Calculated properties

PBEsol gives tetragonal HfO₆SnSr₂ (I4/m, no. 87) (remark: doubtful) a hole conductivity effective mass (directional harmonic mean) of 2.293 m₀.